Computed values

Within r2SCAN + SOC + Boltzmann transport with a constant mean free path, L21 ScCu2Ga (crystal structure from r2SCAN) (remark: the same calculation in r2SCAN missed its lab check) is found to have an ordinary weak-field Hall coefficient at 295 K (negative if electron-like) of 2.55 ×10⁻¹⁰ m³/C.
CrB-type VB (Cmcm) (r²SCAN geometry, c < a < b setting) was studied in HSE06 + Boltzmann transport with a constant relaxation time (remark: the same calculation in r2SCAN missed its lab check on Hall coefficients for a constant mean free path), where its ordinary weak-field Hall coefficient at 295 K (negative if electron-like) (field along a) equals -8.05 ×10⁻¹⁰ m³/C, its ordinary weak-field Hall coefficient at 295 K (negative if electron-like) (field along b) equals -3.79 ×10⁻¹⁰ m³/C, its ordinary weak-field Hall coefficient at 295 K (negative if electron-like) (field along c) equals -12.3 ×10⁻¹⁰ m³/C and its ordinary weak-field Hall coefficient at 295 K (negative if electron-like) (averaged over directions) equals -8.06 ×10⁻¹⁰ m³/C.